Computed values

DFT (PBEsol) predicts that SrBiO3 (space group R-3) has a heat of formation of -1.9 eV atom⁻¹.
RPA@r²SCAN gives SrCaO2 (space group I41/amd) a heat of formation of -3.1 eV atom⁻¹.
optB88-vdW gives CsYMgSe<sub>3</sub> (space group #63) (remark: doubtful: it includes the strain energy of another functional's geometry) a heat of formation of -1.8 eV atom⁻¹.
PET-OMat-S (machine-learned potential) gives Ti3MnFe2 (space group P4/mmm) a heat of formation of -0.4 eV atom⁻¹.